Calculated properties

Mg2CdZn3O6 [P31m] | AM05 | direction-averaged hole mass mh (harmonic mean): 0.663 mₑ | ΔH_mix relative to CdZnO2 (P3m1) and MgZnO2 (P3m1): -10.45 meV/atom
YNbO4 [P2/c] | PBE | electron effective mass: 1.98 mₑ
LaAsTe [Pnma], (010) surface, 4.1 Å film | PBEsol | EA: 4.5 eV
InTe [R3m], sheet, 3 layers | PBE+D3(BJ) | energy of cleavage: 0.3 J/m^2
tetragonal WSi2 [I4/mmm], neutral point defect V_W, 27-atom cell | LDA | mean outward relaxation of the nearest neighbours around the defect: -0.029 Å | largest displacement of a host atom: 0.043 Å
LiMg2Ag3 [P-3m1] | PBE | electronic density of states near the Fermi level (within about 0.4 eV): 0.319 states/eV per atom | G_VRH: 18.52 GPa | Young's modulus E in the Hill approximation: 50.09 GPa | highest zone-center phonon frequency of the computed cell: 312.1 cm⁻¹ | intraband plasma frequency ωp (isotropic average): 7.856 eV | ħω_p,ab: 7.901 eV
AuIn, (110) film, about 8 Å thick, with Cu for the outermost Au | PBE | E_vac − EF: 4.2 eV
ZrO2 [P42/nmc], (100) surface, 5.4 Å film | HSE06@PBE | EA: 1.5 eV [experimental value: ZrO2 (phase not stated): electron affinity 2.5 eV]
SbP, sheet, under +4.5% of biaxial strain in its plane | PBE | lattice parameter a: 3.877 Å | length of lattice vector b: 5.531 Å | z_max − z_min of the atomic positions: 2.386 Å
HgCd2S2Se [P3m1], point defect In_Cd (next to 3 S and 1 Se), 25% In | MS2 (remark: doubtful) | M_tot per cell: 0.002 μB | max. atomic spin moment ms: 0.000 μB
ordered Cd0.75Zn0.25S0.5Se0.5 [R3m], (11-20) face, 8.2 Å film | PBEsol | VBM depth below vacuum: 5.9 eV
ordered GeS0.5Te0.5 [Cm], (010) face, 4.0 Å film | PBE0@PBE | calculated direct band gap: 2.200 eV
InSb [P3m1], neutral point defect In_Sb, 36-atom cell | PBE | mean outward relaxation of the nearest neighbours around the defect: -0.009 Å | largest displacement of a host atom: 0.067 Å
PdNiSi2, (010) film, about 11 Å thick (on the ordered crystal's own axes), with Sn for the outermost Si | r²SCAN | electronic density of states near the Fermi level (within about 0.2 eV): 0.360 states/eV per atom
SnSi2Ge3 [P3m1], point defect Al_Sn, 1 in 4 | optB88-vdW (remark: doubtful: it includes the strain energy of another functional's geometry) | substitution energy E_sub: -0.3 eV
ZrSn2S6, sheet | PBEsol | VBM depth below vacuum: 6.6 eV
In7Bi [P-6m2], neutral point defect V_In (site 2 of 3), 24-atom cell, In-rich | r²SCAN (remark: doubtful: it includes the strain energy of another functional's geometry) | formation energy E_f: 0.1 eV
GeSi2 [P3m1] | PBEsol | lattice parameter a: 3.896 Å | lattice parameter c: 9.511 Å
GaS, point defect Ge_Ga in a sheet, 1 in 18 | PBE | E_vac − EF: 4.0 eV
WMoO6 [Pm], sheet, 1 layer | r²SCAN+rVV10 | calculated band gap Eg: 1.4 eV
HfGa2 [I4_1/amd], (001) face, 18.9 Å film | PBEsol | ⟨dNN⟩: 2.761 Å | film thickness measured between the outermost atomic centers: 17.10 Å | shortest interatomic distance: 2.735 Å
HfN [P6_3/mmc], (10-10) face, 13.6 Å film | r²SCAN (remark: doubtful: it includes the strain energy of another functional's geometry) | E_surf: 2.3 J/m^2
ordered In0.5Ga0.5N [P3m1], neutral point defect V_In (site 2 of 3), 36-atom cell | r²SCAN+rVV10 | M_tot per cell: 3 μB | max. atomic spin moment ms: 0.554 μB
VNbCN [P3m1], (11-20) face, 5.8 Å film | PBE | E_vac − EF: 3.9 eV